Relaxed structures from a DFT study of interstitial O near the interface of SiO2 on Si(111)

They can include metastable forms and reference structures, such as a clean host or a free molecule. Learned potentials proposed many of the starting structures, and made any amorphous part.

A periodic cell (H6O86Si182, charge -2), relaxed in r2SCAN:
274
Lattice="11.5491 0 0 0 13.3358 0 -0.2515 0.7446 30.4363" pbc="T T T"
Si 7.591 0.194 0.636
Si 9.532 3.62 0.565
Si 11.433 0.282 0.684
Si 1.936 3.45 0.749
Si 0.02 6.898 0.722
Si 3.743 6.93 0.728
Si 1.846 10.274 0.706
Si 5.6 10.336 0.681
Si 9.584 10.268 0.654
Si 3.768 0.387 0.779
Si 5.661 3.596 0.809
Si 7.607 6.849 0.837
Si 7.586 9.168 1.329
Si 7.633 2.455 1.383
Si 11.444 2.502 1.447
Si 1.839 12.516 1.432
Si 1.884 5.718 1.483
Si 9.601 5.804 1.478
Si 11.483 9.136 1.473
Si 3.747 9.151 1.508
Si 5.66 12.521 1.509
Si 9.53 12.476 1.465
Si 5.649 5.815 1.572
Si 3.807 2.498 1.749
Si 7.611 9.156 3.737
Si 7.637 2.463 3.776
Si 11.463 2.487 3.822
Si 1.865 5.771 3.846
Si 9.581 5.797 3.832
Si 11.47 9.138 3.826
Si 1.842 12.493 3.806
Si 9.539 12.478 3.822
Si 5.679 5.818 3.903
Si 3.768 9.148 3.855
Si 5.682 12.494 3.86
Si 3.786 2.484 4.038
Si 9.545 1.364 4.612
Si 7.635 4.689 4.59
Si 11.483 4.69 4.649
Si 1.843 8.013 4.607
Si 9.527 8.036 4.582
Si 5.706 8.056 4.625
Si 3.753 11.377 4.633
Si 7.613 11.358 4.599
Si 11.469 11.368 4.601
Si 1.819 1.358 4.66
Si 5.736 1.362 4.674
Si 3.773 4.718 4.723
Si 1.832 1.354 7.016
Si 5.726 1.356 7.016
Si 9.549 1.362 6.975
Si 3.781 4.711 7.047
Si 7.638 4.696 6.95
Si 11.485 4.695 6.997
Si 1.85 8.023 6.962
Si 5.709 8.048 6.983
Si 9.539 8.029 6.952
Si 3.766 11.371 6.993
Si 7.626 11.355 6.963
Si 11.469 11.366 6.96
Si 7.639 0.233 7.778
Si 11.455 0.238 7.789
Si 3.777 0.257 7.791
Si 1.853 3.584 7.792
Si 5.723 3.589 7.766
Si 9.55 3.587 7.759
Si 3.778 6.94 7.78
Si 7.622 6.914 7.763
Si 11.471 6.927 7.755
Si 1.833 10.244 7.751
Si 9.55 10.246 7.753
Si 5.698 10.266 7.779
Si 1.867 3.589 10.138
Si 5.737 3.587 10.108
Si 9.559 3.595 10.109
Si -0.065 6.928 10.115
Si 3.777 6.927 10.129
Si 7.624 6.918 10.127
Si 1.829 10.237 10.106
Si 9.554 10.244 10.114
Si 5.706 10.265 10.139
Si 7.636 13.569 10.129
Si 11.454 13.572 10.147
Si 3.785 0.256 10.158
Si -0.072 2.479 10.885
Si 3.813 2.503 10.907
Si 7.651 2.459 10.896
Si 1.853 5.813 10.923
Si 5.691 5.798 10.913
Si 9.563 5.821 10.896
Si -0.088 9.133 10.948
Si 7.633 9.143 10.911
Si 3.762 9.152 10.889
Si 9.53 12.447 10.948
Si 1.842 12.453 10.892
Si 5.711 12.48 10.955
Si -0.059 2.49 13.222
Si 7.684 2.462 13.245
Si 9.59 5.825 13.245
Si 3.756 9.149 13.232
Si 1.84 12.436 13.239
Si 3.847 2.526 13.26
Si 1.844 5.802 13.286
Si 5.687 5.784 13.273
Si -0.1 9.127 13.328
Si 7.641 9.168 13.268
Si 9.492 12.434 13.309
Si 5.736 12.479 13.324
Si 1.903 1.364 13.847
Si 5.698 8.037 13.93
Si 9.605 1.335 14.029
Si 7.669 4.699 13.954
Si 3.782 11.359 14.035
Si 5.758 1.396 14.073
Si -0.075 4.688 14.092
Si 1.857 8.026 14.073
Si 9.506 8.011 14.137
Si -0.116 11.366 14.073
Si 3.747 4.731 14.168
Si 7.594 11.327 14.235
Si 1.989 1.356 16.132
Si 5.671 8.049 16.241
Si 7.687 4.672 16.264
Si 9.759 1.384 16.359
Si 5.762 1.497 16.424
Si 1.841 8.054 16.437
Si 3.77 11.346 16.384
Si 11.354 11.34 16.434
Si 11.33 4.656 16.45
Si 9.474 7.985 16.538
Si 3.665 4.778 16.598
Si 7.521 11.531 16.617
Si 0.135 13.591 17.011
Si 3.872 13.601 17.032
Si 1.716 3.483 17.119
Si 5.696 3.759 17.095
Si 7.444 6.821 17.117
Si 1.77 10.301 17.085
Si -0.075 6.904 17.184
Si 5.638 10.168 17.229
Si 3.822 7.072 17.272
Si 9.371 10.222 17.266
Si 7.77 1.066 17.537
Si 9.361 3.474 17.487
O 8.241 2.475 18.33
H 3.771 13.617 18.51
O 0.526 0.457 18.622
O 1.525 3.001 18.717
O 5.958 4.039 18.716
O 6.917 6.57 18.695
O 1.686 10.377 18.729
O 9.972 4.169 18.91
O 4.144 7.448 18.883
O 5.335 9.835 18.863
O 9.424 10.005 18.932
O 7.308 13.536 18.866
Si 1.174 1.642 19.512
Si 0.146 6.892 19.526
Si 6.54 5.258 19.598
Si 4.595 8.726 19.809
H 1.176 5.893 19.906
O 0.652 8.352 20.113
Si 1.684 9.611 20.139
Si 9.538 4.949 20.247
O 10.256 6.429 20.212
O 2.509 1.095 20.258
Si 8.003 13.209 20.255
O 9.522 13.746 20.338
O 7.922 4.949 20.385
Si 8.922 10.328 20.423
O 7.96 11.615 20.434
O 3.213 9.226 20.495
O 0.102 1.916 20.695
O 5.321 5.469 20.672
O 5.574 8.458 21.113
O 8.063 9.155 21.137
O 1.238 10.695 21.257
Si 10.624 0.891 21.403
O 10.184 10.606 21.378
O 7.238 0.544 21.486
O 4.755 1.396 21.54
O 10.058 4.25 21.608
Si 3.154 1.471 21.672
O -0.16 12.9 21.929
Si -0.058 11.288 21.992
O 2.711 2.969 22.122
Si 6.734 9.112 22.054
Si 5.213 5.536 22.269
Si 6.001 0.876 22.412
O 10.011 1.784 22.624
O 1.443 6.864 22.566
O 6.295 10.571 22.613
O 6.68 6.059 22.693
O 3.983 6.472 22.796
O 2.64 13.784 22.837
Si 10.408 3.349 22.874
H 0.603 7.192 22.893
O 5.117 4.109 23.038
O 0.41 3.449 23.235
O 5.531 12.933 23.256
O 6.507 1.963 23.482
Si 1.976 3.402 23.502
O 7.086 8.381 23.489
O 0.025 10.863 23.545
Si 2.575 6.36 23.605
Si 6.026 11.54 23.862
Si 7.038 6.864 24.026
O 2.445 4.822 24.054
Si 5.943 3.295 24.154
O 9.689 3.936 24.195
Si 2.265 0.719 24.392
O 2.331 2.309 24.646
O 8.435 6.299 24.654
O 0.749 13.605 24.673
O 7.196 4.047 24.819
O 4.822 11.041 24.817
O 7.322 11.756 24.835
H 9.851 13.087 24.864
O 2.383 7.154 25.02
Si 0.717 10.59 24.957
O 2.3 10.878 24.964
Si 8.629 4.729 25.08
O 5.8 6.571 25.061
O 0.572 9.028 25.297
O 3.306 13.258 25.345
O 4.947 2.956 25.382
Si 3.547 11.673 25.58
Si 11.102 13.064 25.617
O 0.005 11.554 26.047
Si 1.469 7.945 26.086
Si 7.533 11.977 26.425
O 9.047 4.645 26.644
Si 5.737 6.275 26.651
O 7.519 13.544 26.822
O 8.935 11.293 26.877
O 10.938 13.975 26.934
Si 5.078 3.29 26.951
O 0.345 7.131 26.952
O 5.823 4.726 27.102
O 7.03 7.081 27.147
O 2.463 8.607 27.188
O 3.761 11.465 27.177
O 4.359 6.81 27.27
O 6.367 11.255 27.254
O 3.63 3.357 27.637
O 5.906 2.124 27.692
O 10.922 3.156 27.799
O 10.633 9.379 27.788
O 1.561 1.78 27.898
O 8.478 2.397 27.854
Si 9.405 3.705 27.908
Si 7.285 1.34 27.951
Si -0.039 1.663 28.027
Si 3.752 8.093 28.02
O 4.884 9.238 28.037
Si 5.016 10.846 27.997
O 9.466 7.059 28.079
Si 10.908 7.789 28.065
Si 9.316 10.287 28.082
Si 7.972 7.641 28.295
O 8.078 9.253 28.28
Si 2.671 2.635 28.702
O 9.222 4.445 29.34
O 9.486 11.137 29.442
O 7.267 14.036 29.434
O 11.091 1.079 29.475
O 0.013 7.608 29.523
O 3.361 7.683 29.521
O 5.071 11.375 29.512
O 3.497 1.568 29.612
O 1.946 3.798 29.588
H 1.613 10.978 29.649
O 7.274 7.207 29.669
H 5.243 4.359 29.765

A periodic cell (H6O86Si182), relaxed in HSE06:
274
Lattice="11.5491 0 0 0 13.3358 0 -0.2515 0.7446 30.4363" pbc="T T T"
Si 9.542 3.612 0.562
Si 7.601 0.197 0.659
Si 11.436 0.278 0.705
Si 1.955 3.445 0.746
Si 0.021 6.893 0.732
Si 3.747 6.931 0.743
Si 1.848 10.271 0.735
Si 5.6 10.324 0.694
Si 9.58 10.252 0.678
Si 3.772 0.383 0.789
Si 5.673 3.592 0.831
Si 7.616 6.849 0.861
Si 7.646 2.456 1.404
Si 11.457 2.501 1.449
Si 7.584 9.162 1.362
Si 1.844 12.514 1.448
Si 1.89 5.712 1.483
Si 9.607 5.794 1.489
Si 3.747 9.148 1.532
Si 11.487 9.129 1.492
Si 5.665 12.514 1.509
Si 9.536 12.465 1.478
Si 5.655 5.811 1.582
Si 3.818 2.493 1.758
Si 7.647 2.46 3.79
Si 11.472 2.483 3.823
Si 1.87 5.763 3.846
Si 9.586 5.788 3.842
Si 7.616 9.148 3.76
Si 11.475 9.129 3.842
Si 1.846 12.487 3.819
Si 9.545 12.468 3.832
Si 5.683 5.81 3.912
Si 3.774 9.142 3.873
Si 5.688 12.485 3.861
Si 3.791 2.475 4.046
Si 9.555 1.356 4.613
Si 7.639 4.684 4.598
Si 1.848 8.002 4.612
Si 5.711 8.046 4.635
Si 9.534 8.026 4.595
Si 3.759 11.372 4.639
Si 7.618 11.352 4.606
Si 11.474 11.361 4.611
Si 1.823 1.352 4.663
Si 5.743 1.353 4.673
Si 3.776 4.708 4.725
Si 11.49 4.683 4.651
Si 1.836 1.345 7.018
Si 5.731 1.345 7.015
Si 9.557 1.354 6.972
Si 3.782 4.698 7.05
Si 7.643 4.688 6.957
Si 11.49 4.685 6.997
Si 1.857 8.01 6.964
Si 5.716 8.037 6.989
Si 9.549 8.02 6.964
Si 7.632 11.346 6.968
Si 3.771 11.363 6.996
Si 11.474 11.357 6.968
Si 1.84 10.232 7.748
Si 3.782 0.249 7.786
Si 7.647 0.225 7.771
Si 11.459 0.231 7.789
Si 1.852 3.573 7.793
Si 5.727 3.578 7.761
Si 9.556 3.576 7.754
Si 3.785 6.927 7.775
Si 7.629 6.906 7.768
Si 11.481 6.913 7.758
Si 9.556 10.238 7.76
Si 5.704 10.255 7.774
Si 1.86 3.574 10.138
Si 5.737 3.573 10.102
Si 9.56 3.58 10.102
Si -0.049 6.909 10.116
Si 3.791 6.913 10.119
Si 7.632 6.904 10.131
Si 1.836 10.221 10.1
Si 5.71 10.249 10.131
Si 9.563 10.234 10.123
Si 7.643 13.56 10.119
Si 11.459 13.565 10.146
Si 3.785 13.582 10.15
Si 7.652 2.447 10.886
Si -0.081 2.467 10.897
Si 3.808 2.494 10.893
Si 1.878 5.797 10.919
Si 5.698 5.781 10.907
Si 9.574 5.805 10.883
Si -0.079 9.113 10.939
Si 3.769 9.135 10.879
Si 7.638 9.132 10.906
Si 1.845 12.437 10.877
Si 9.537 12.443 10.945
Si 5.717 12.467 10.926
Si 7.669 2.441 13.232
Si -0.07 2.471 13.241
Si 3.827 2.52 13.239
Si 9.599 5.812 13.229
Si 3.764 9.129 13.218
Si 1.842 12.418 13.219
Si 1.901 5.793 13.282
Si 5.697 5.763 13.265
Si -0.086 9.098 13.314
Si 7.644 9.127 13.263
Si 9.517 12.439 13.31
Si 5.72 12.471 13.287
Si 1.896 1.343 13.834
Si 7.68 4.679 13.931
Si 5.694 8.011 13.937
Si 5.725 1.385 14.026
Si -0.036 4.698 14.034
Si 3.785 11.34 14.004
Si 9.578 1.339 14.079
Si 1.874 8.009 14.074
Si 9.521 7.989 14.127
Si -0.104 11.333 14.053
Si 3.788 4.699 14.207
Si 7.595 11.312 14.152
Si 1.937 1.312 16.114
Si 7.689 4.708 16.241
Si 5.647 8.005 16.25
Si 3.767 11.355 16.341
Si 9.609 1.064 16.436
Si 5.744 1.403 16.37
Si 0.053 4.778 16.378
Si 1.901 8.021 16.437
Si 11.411 11.253 16.406
Si 9.479 7.922 16.521
Si 7.522 11.212 16.557
Si 3.803 4.685 16.666
Si 0.13 13.483 17.026
Si 3.82 13.588 17.026
Si 7.424 6.816 17.147
Si 1.832 10.259 17.082
Si 7.559 13.476 17.116
Si 1.824 3.419 17.151
Si 5.864 3.631 17.206
Si -0.029 6.965 17.243
Si 5.536 10.105 17.245
Si 3.846 7.011 17.343
Si 9.488 10.123 17.302
O 9.597 2.386 17.406
Si 9.649 3.998 17.352
H 3.751 13.608 18.505
O 0.519 13.751 18.614
O 1.519 2.955 18.716
O 6.91 6.492 18.705
O 1.756 10.4 18.709
O 7.408 13.748 18.733
O 6.239 3.893 18.806
O 9.801 4.448 18.905
O 4.122 7.46 18.934
O 5.27 9.839 18.868
O 9.518 9.929 18.948
Si 1.152 1.598 19.521
Si 0.156 6.976 19.607
Si 6.584 5.221 19.684
Si 4.56 8.747 19.86
H 1.159 5.957 19.989
O 0.659 8.444 20.117
O 7.966 11.638 20.138
Si 7.996 13.245 20.13
Si 1.687 9.698 20.151
O 2.474 1.049 20.271
Si 9.531 5.123 20.344
O 10.252 6.588 20.291
O 9.499 13.772 20.316
Si 8.921 10.364 20.386
O 3.195 9.278 20.544
O 7.933 5.073 20.564
O 0.063 1.916 20.663
O 5.304 5.386 20.677
O 5.566 8.502 21.128
O 8.033 9.23 21.109
O 1.181 10.818 21.191
O 7.145 13.82 21.337
Si 10.568 0.934 21.405
O 10.118 10.723 21.384
O 4.717 1.374 21.52
O 10.179 4.318 21.564
Si 3.122 1.444 21.686
Si -0.096 11.356 22.004
O 11.321 12.965 21.985
O 2.679 2.948 22.106
Si 6.73 9.163 22.067
Si 5.156 5.523 22.286
Si 5.998 0.884 22.355
O 9.906 1.868 22.557
O 1.355 6.913 22.603
O 6.315 10.628 22.612
O 6.591 6.111 22.705
O 3.9 6.452 22.746
Si 10.401 3.394 22.856
O 2.623 13.77 22.856
H 0.596 7.346 22.994
O 5.075 4.121 23.087
O 0.389 3.336 23.25
O 6.566 2.027 23.327
O 5.585 12.987 23.28
Si 1.956 3.378 23.496
O 7.091 8.411 23.474
O 0.046 10.848 23.517
Si 2.511 6.366 23.596
Si 6.041 11.579 23.882
O 2.362 4.824 24.008
Si 6.992 6.901 24.036
Si 5.969 3.275 24.13
O 9.687 4.044 24.135
Si 2.269 0.722 24.417
O 2.365 2.314 24.641
O 8.387 6.33 24.654
O 0.754 13.627 24.707
O 7.207 4.053 24.783
O 4.819 11.071 24.799
Si 0.723 10.588 24.946
O 7.329 11.764 24.86
H 9.857 13.123 24.877
O 2.361 7.134 25.023
O 2.3 10.892 24.961
Si 8.618 4.764 25.072
O 5.766 6.639 25.079
O 0.586 9.025 25.278
O 5.027 2.83 25.362
O 3.31 13.262 25.36
Si 3.548 11.678 25.587
Si 11.104 13.069 25.637
O -0.01 11.545 26.019
Si 1.459 7.938 26.092
Si 7.53 11.978 26.454
O 9.06 4.637 26.622
Si 5.707 6.266 26.657
O 7.506 13.541 26.849
Si 5.078 3.24 26.924
O 8.929 11.301 26.906
O 5.772 4.7 27.024
O 0.328 7.139 26.955
O 10.947 13.946 26.972
O 7.017 7.012 27.188
O 2.455 8.588 27.191
O 3.763 11.457 27.178
O 4.342 6.789 27.306
O 6.358 11.252 27.262
O 3.623 3.3 27.594
O 5.909 2.126 27.73
O 8.474 2.404 27.829
O 10.92 3.142 27.795
O 10.619 9.373 27.796
O 1.554 1.768 27.93
Si 9.409 3.701 27.897
Si 7.291 1.346 27.971
Si 3.743 8.087 28.031
O 4.875 9.227 28.014
Si 5.012 10.831 28.001
Si -0.043 1.653 28.051
O 9.459 7.05 28.084
Si 10.895 7.788 28.074
Si 9.298 10.269 28.091
O 8.059 9.232 28.243
Si 7.964 7.624 28.301
Si 2.681 2.624 28.703
O 9.227 4.423 29.34
O 7.298 0.729 29.459
O 11.085 1.087 29.502
O -0.008 7.61 29.535
O 3.365 7.711 29.541
O 9.457 11.088 29.47
O 5.072 11.334 29.524
O 3.499 1.565 29.627
O 1.986 3.804 29.59
O 7.293 7.227 29.696
H 1.616 10.976 29.68
H 5.264 4.35 29.788

A periodic cell (H6O86Si182), relaxed in HSE06:
274
Lattice="11.5491 0 0 0 13.3358 0 -0.2515 0.7446 30.4363" pbc="T T T"
Si 9.542 3.612 0.562
Si 7.601 0.197 0.658
Si 11.436 0.277 0.705
Si 1.955 3.445 0.746
Si 0.022 6.892 0.731
Si 3.747 6.931 0.743
Si 1.848 10.27 0.734
Si 5.6 10.324 0.693
Si 9.58 10.251 0.677
Si 3.772 0.383 0.788
Si 5.673 3.591 0.831
Si 7.616 6.849 0.86
Si 7.646 2.455 1.404
Si 11.457 2.501 1.448
Si 7.584 9.162 1.361
Si 1.844 12.513 1.447
Si 1.89 5.711 1.482
Si 9.607 5.793 1.488
Si 3.747 9.148 1.531
Si 11.486 9.128 1.491
Si 5.665 12.513 1.508
Si 9.535 12.464 1.477
Si 5.655 5.811 1.582
Si 3.818 2.492 1.757
Si 7.647 2.459 3.789
Si 11.472 2.483 3.822
Si 1.87 5.763 3.846
Si 9.586 5.787 3.841
Si 7.616 9.147 3.759
Si 11.475 9.129 3.841
Si 1.846 12.487 3.818
Si 9.545 12.468 3.831
Si 5.683 5.81 3.912
Si 3.774 9.141 3.872
Si 5.688 12.485 3.86
Si 3.791 2.475 4.045
Si 9.555 1.356 4.612
Si 7.639 4.684 4.598
Si 1.848 8.002 4.611
Si 5.711 8.046 4.634
Si 9.534 8.026 4.594
Si 3.759 11.372 4.638
Si 7.618 11.352 4.606
Si 11.474 11.36 4.61
Si 1.823 1.352 4.663
Si 5.743 1.353 4.673
Si 3.776 4.708 4.725
Si 11.49 4.682 4.65
Si 1.836 1.345 7.017
Si 5.731 1.345 7.014
Si 9.557 1.353 6.972
Si 3.782 4.698 7.05
Si 7.643 4.688 6.957
Si 11.489 4.685 6.996
Si 1.857 8.01 6.964
Si 5.716 8.037 6.988
Si 9.548 8.019 6.964
Si 7.632 11.346 6.967
Si 3.771 11.362 6.996
Si 11.474 11.357 6.967
Si 1.839 10.232 7.747
Si 3.782 0.249 7.786
Si 7.647 0.225 7.77
Si 11.459 0.231 7.789
Si 1.852 3.572 7.793
Si 5.727 3.578 7.76
Si 9.556 3.576 7.754
Si 3.785 6.927 7.775
Si 7.629 6.906 7.767
Si 11.481 6.913 7.758
Si 9.556 10.238 7.759
Si 5.704 10.255 7.774
Si 1.86 3.574 10.138
Si 5.737 3.573 10.102
Si 9.56 3.58 10.102
Si -0.049 6.909 10.116
Si 3.791 6.913 10.119
Si 7.632 6.904 10.131
Si 1.836 10.221 10.099
Si 5.71 10.249 10.13
Si 9.563 10.234 10.122
Si 3.785 13.582 10.15
Si 7.643 13.56 10.119
Si 11.459 13.565 10.146
Si 7.652 2.447 10.886
Si -0.081 2.467 10.896
Si 3.808 2.494 10.892
Si 1.878 5.797 10.918
Si 5.698 5.781 10.907
Si 9.574 5.805 10.883
Si -0.078 9.113 10.939
Si 3.769 9.135 10.879
Si 7.638 9.132 10.906
Si 1.845 12.437 10.877
Si 9.536 12.443 10.944
Si 5.717 12.468 10.926
Si 7.67 2.441 13.232
Si -0.07 2.471 13.241
Si 3.827 2.52 13.239
Si 9.599 5.812 13.229
Si 3.764 9.129 13.218
Si 1.842 12.418 13.219
Si 1.901 5.793 13.282
Si 5.698 5.763 13.265
Si -0.086 9.098 13.314
Si 7.644 9.127 13.263
Si 9.517 12.439 13.309
Si 5.72 12.471 13.287
Si 1.896 1.343 13.834
Si 7.68 4.679 13.932
Si 5.694 8.011 13.937
Si 5.726 1.385 14.026
Si -0.036 4.698 14.033
Si 3.785 11.34 14.004
Si 9.578 1.338 14.079
Si 1.874 8.009 14.074
Si 9.522 7.989 14.128
Si -0.104 11.334 14.053
Si 3.788 4.699 14.206
Si 7.595 11.312 14.152
Si 1.937 1.313 16.114
Si 7.689 4.71 16.242
Si 5.647 8.006 16.25
Si 3.767 11.355 16.342
Si 9.609 1.064 16.436
Si 5.745 1.404 16.37
Si 0.053 4.779 16.378
Si 1.901 8.021 16.437
Si 11.412 11.254 16.406
Si 9.479 7.922 16.522
Si 7.522 11.213 16.557
Si 3.803 4.686 16.666
Si 0.13 13.483 17.026
Si 3.821 13.589 17.026
Si 7.424 6.818 17.147
Si 1.832 10.259 17.082
Si 7.559 13.477 17.116
Si 1.824 3.419 17.151
Si 5.864 3.632 17.206
Si -0.029 6.966 17.243
Si 5.536 10.106 17.245
Si 3.846 7.01 17.343
Si 9.488 10.124 17.301
O 9.595 2.388 17.404
Si 9.649 3.999 17.351
H 3.752 13.607 18.505
O 0.52 13.752 18.615
O 1.518 2.957 18.716
O 6.909 6.492 18.705
O 1.756 10.399 18.71
O 7.409 13.748 18.733
O 6.238 3.893 18.806
O 9.801 4.447 18.906
O 4.122 7.459 18.934
O 5.271 9.838 18.868
O 9.518 9.93 18.948
Si 1.152 1.599 19.522
Si 0.156 6.976 19.608
Si 6.584 5.222 19.684
Si 4.561 8.747 19.86
H 1.16 5.957 19.987
O 0.659 8.444 20.119
O 7.968 11.639 20.139
Si 7.997 13.246 20.13
Si 1.688 9.698 20.152
O 2.475 1.052 20.27
Si 9.531 5.122 20.344
O 10.254 6.585 20.293
O 9.5 13.774 20.318
Si 8.922 10.364 20.386
O 3.196 9.278 20.544
O 7.933 5.073 20.564
O 0.064 1.916 20.664
O 5.304 5.386 20.677
O 5.566 8.501 21.128
O 8.033 9.23 21.108
O 1.182 10.817 21.192
O 7.145 13.82 21.338
Si 10.569 0.934 21.407
O 10.118 10.722 21.384
O 4.717 1.376 21.521
O 10.177 4.315 21.564
Si 3.123 1.446 21.686
Si -0.096 11.355 22.004
O 11.322 12.964 21.985
O 2.679 2.949 22.107
Si 6.73 9.163 22.066
Si 5.157 5.523 22.286
Si 5.999 0.885 22.355
O 9.909 1.867 22.561
O 1.355 6.91 22.605
O 6.315 10.628 22.611
O 6.592 6.111 22.705
O 3.9 6.451 22.747
Si 10.402 3.394 22.858
O 2.623 13.771 22.855
H 0.6 7.348 22.998
O 5.076 4.12 23.086
O 6.568 2.027 23.327
O 0.389 3.34 23.251
O 5.585 12.987 23.281
Si 1.957 3.378 23.497
O 7.092 8.411 23.474
O 0.046 10.847 23.517
Si 2.512 6.365 23.598
Si 6.041 11.579 23.881
O 2.364 4.824 24.012
Si 6.992 6.902 24.035
Si 5.97 3.275 24.13
O 9.687 4.044 24.135
Si 2.269 0.721 24.416
O 2.364 2.313 24.642
O 8.387 6.331 24.654
O 0.753 13.625 24.706
O 7.207 4.053 24.784
O 4.819 11.071 24.798
Si 0.723 10.587 24.946
O 7.33 11.763 24.859
H 9.857 13.119 24.877
O 2.363 7.135 25.023
O 2.301 10.89 24.96
Si 8.618 4.765 25.072
O 5.766 6.639 25.079
O 0.586 9.024 25.279
O 5.027 2.83 25.361
O 3.309 13.261 25.359
Si 3.548 11.677 25.586
Si 11.104 13.068 25.637
O -0.009 11.544 26.02
Si 1.459 7.938 26.092
Si 7.53 11.978 26.453
O 9.061 4.638 26.622
Si 5.707 6.265 26.657
O 7.506 13.54 26.849
Si 5.077 3.239 26.923
O 8.93 11.3 26.905
O 5.772 4.699 27.024
O 0.328 7.138 26.954
O 10.947 13.946 26.971
O 7.017 7.01 27.187
O 2.455 8.588 27.191
O 3.763 11.457 27.177
O 4.342 6.789 27.305
O 6.358 11.251 27.26
O 3.622 3.299 27.593
O 5.908 2.125 27.729
O 8.473 2.404 27.826
O 10.919 3.141 27.794
O 10.619 9.372 27.796
O 1.554 1.768 27.929
Si 9.409 3.701 27.896
Si 7.291 1.345 27.969
Si 3.743 8.086 28.03
O 4.875 9.227 28.014
Si 5.012 10.831 28.001
Si -0.043 1.653 28.05
O 9.459 7.049 28.084
Si 10.895 7.787 28.073
Si 9.298 10.268 28.09
O 8.059 9.231 28.241
Si 7.964 7.623 28.301
Si 2.68 2.623 28.702
O 9.226 4.422 29.34
O 7.298 0.729 29.458
O 11.084 1.086 29.501
O -0.007 7.609 29.534
O 3.365 7.71 29.541
O 9.457 11.087 29.469
O 5.072 11.334 29.523
O 3.499 1.564 29.626
O 1.986 3.803 29.589
O 7.292 7.226 29.695
H 1.616 10.975 29.68
H 5.264 4.35 29.787
